Calculated properties

At the SCAN+rVV10 level, Ti3Ag(100) surface [P4/nmm, no. 129] (8.6 Å thick layer) (remark: doubtful: it includes the strain energy of another functional's geometry) shows a surface energy γ of 2.10 J/m2.
At the r²SCAN+SOC level, an I atom occupying a S lattice site in BaCu3S3 [R-3, no. 148] (1/12 substitution) (remark: doubtful: the average over energy may be far from the value at the Fermi level itself, and can even change the other way) shows a density of states within about 0.4 eV of the Fermi energy of 0.511 states/eV per atom.
At the LDA level, Rh3Ga(100) surface [I4/mmm, no. 139] (7.7 Å thick layer) shows a density of states within about 0.2 eV of the Fermi energy of 1.131 states/eV per atom.
According to WC, Cu8Sn [I4/mmm, no. 139] has a theoretical energy gap of 0.00 eV.
At the HSE06 level, RbAlS2(110) surface [Ama2, no. 40] (5.2 Å thick layer) shows a theoretical lowest direct bandgap of 3.660 eV.
According to WC, a neutral interstitial Li atom in ordered In0.75Al0.25N [Pmm2, no. 25] (32-atom supercell, referenced to the pure elements) (remark: doubtful: it includes the strain energy of another functional's geometry) has an E_form of 0.06 eV.
According to HSE06, a Ge atom occupying an Al lattice site in NbCo3Ni3Al [Amm2, no. 38] (1/4 substitution) (remark: doubtful: the cell isn't fully relaxed) has a density of states within about 0.4 eV of the Fermi energy of 0.341 states/eV per atom, a spin polarisation of the electronic states near the Fermi level of -18.53 %, a total spin magnetic moment of the cell of 19.72 Bohr magnetons and a largest atomic spin magnetic moment of 1.970 Bohr magnetons.
At the r²SCAN level, Cs2BaCd2Te4(010) surface [C2/m, no. 12] (7.1 Å thick layer) shows a nearest-neighbor distance averaged over all atoms of 3.048 Å, a slab thickness d between the centres of the outermost atoms of 5.000 Å and a shortest nearest-neighbor distance of 2.618 Å.
According to TASK, α-Mg2C3(100) surface (7.9 Å thick layer) has a conduction band minimum below the vacuum level of 2.63 eV.
At the GGA-PBEsol level, Nb2CN [Cmc2_1, no. 36] shows a density of states within about 0.4 eV of the Fermi energy of 0.516 states/eV per atom.
At the PET-OMAD-S (machine-learned potential) level, a neutral Zr monovacancy in ZrNb5N6 [P-6m2, no. 187] (48-atom supercell, referenced to the pure elements) shows an E_form of 2.59 eV.
At the HSEsol level, a neutral Mn monovacancy (7-fold site) in MnSe [R-3m, no. 166] (supercell of 24 atoms) (remark: not the ground state) shows a total spin magnetic moment of the cell of 53 Bohr magnetons and a largest atomic spin magnetic moment of 4.510 Bohr magnetons.
According to GGA-PBEsol, In substituting for Ga in rock-salt GaTe [Fm-3m] (1 in 27) (remark: doubtful) has a substitution energy E_sub of -0.07 eV.
According to HISS+SOC, the (10-10) surface of Co2Ga2Ge [P-3m1] (13.7 Å film) (remark: doubtful: it includes the strain energy of another functional's geometry) has a surface energy γ of 1.99 J/m2.
At the r²SCAN level, Ag substituting for Au in ZrAu [P4/nmm] (1 in 16) shows a density of states within about 0.4 eV of the Fermi energy of 0.509 states/eV per atom.
At the GGA-PBEsol level, a neutral Cu monovacancy in InAuCuBi [P3m1, no. 156] (supercell of 36 atoms) shows a density of states within about 0.4 eV of the Fermi energy of 0.385 states/eV per atom.
According to GGA-PBEsol, a neutral Br vacancy (next to 3 Ca) in a sheet of Ca2MnBr6 (27-atom cell) has a total spin magnetic moment of the cell of 14 Bohr magnetons and a largest atomic spin magnetic moment of 4.315 Bohr magnetons.
According to r²SCAN, a Bi atom occupying a S lattice site in Rb2Pt3S4 [Fmmm, no. 69] (1/16 substitution) has a total spin magnetic moment of the cell of 1 Bohr magnetons and a largest atomic spin magnetic moment of 0.155 Bohr magnetons.
According to mBEEF, Ti2Pd3Ag(101) surface [P4/mmm, no. 123] (11.0 Å thick layer) has a density of states within about 0.2 eV of the Fermi energy of 0.937 states/eV per atom.
According to vdW-DF-C09, an As atom occupying a Bi lattice site in Pd3Bi3Sb [R-3, no. 148] (1/12 substitution) (remark: doubtful: it includes the strain energy of another functional's geometry) has a substitution energy E_sub of 0.32 eV.
According to SOGGA11, ordered Zr0.75Ti0.25FeH [Fmm2, no. 42] has a heat of formation of -0.28 eV/atom.
At the SCAN+rVV10 level, Sn2STe [Pmc21] shows a heat of formation of -0.32 eV/atom.
At the LDA level, S substituting for Cl in RhTe6Cl3 [R-3c] (1 in 12) (remark: doubtful) shows a total spin magnetic moment of the cell of 0.024 Bohr magnetons and a largest atomic spin magnetic moment of 0.002 Bohr magnetons.
According to HSE06, FePt2(001) surface [I4/mmm, no. 139] (22.6 Å thick layer) has a density of states within about 0.2 eV of the Fermi energy of 0.408 states/eV per atom, a spin polarisation of the electronic states near the Fermi level of -32.24 % and a largest atomic spin magnetic moment of 3.537 Bohr magnetons.
According to HISS, Fe8Sn(001) surface [I4/mmm, no. 139] (7.1 Å thick layer) has a density of states within about 0.2 eV of the Fermi energy of 0.143 states/eV per atom, a spin polarisation of the electronic states near the Fermi level of 46.37 % and a largest atomic spin magnetic moment of 3.275 Bohr magnetons.
At the vdW-DF-cx level, In2Ga4Te3S3 [Cm] shows a harmonic mean of the directional hole effective masses of 0.643 m₀.
According to r²SCAN, the (010) surface of Cd5S2SeTe2 [Cm] (6.5 Å film) has a surface energy γ of 0.35 J/m2.
According to HSE06, Au substituting for Ag (site 3 of 3) in AgAl [P3m1] (16.7% Au) has a density of states within about 0.4 eV of the Fermi energy of 0.246 states/eV per atom.
At the HSE06 level, a neutral Y vacancy (site 1 of 3) in Y2Se3 [C2/m] (30-atom cell, Se-rich) (remark: doubtful: it includes the strain energy of another functional's geometry) shows an E_form of 4.43 eV.
At the r²SCAN+SOC level, Au(0001) surface [R-3m, no. 166] (21.4 Å thick layer) shows a theoretical energy gap of 0.00 eV. As measured, bulk Au (phase not stated) has a band gap of 0 eV (a metal, no gap).
According to OFR2, ScInLa2Se6 [Pm, no. 6] (remark: doubtful) has a CBM effective mass of 0.37 m₀.
According to GGA-PBEsol, Nb3V5(100) surface [Cmmm, no. 65] (7.8 Å thick layer) has a surface energy γ of 2.60 J/m2.